Calculated properties

[DFT-PBE] ordered AlP0.5As0.5(11-20) slab (space group #160), film thickness 6.0 Å: avg. NN distance rNN = 2.394 angstrom, slab thickness d between the centres of the outermost atoms = 4.539 angstrom, smallest interatomic separation = 2.334 angstrom
[PET-OMAD-S+D3(BJ) (machine-learned potential)] GaAl2P3 (space group P3m1), (11-20) surface, 3.9 Å film: surface energy σ = 1.1 J m-2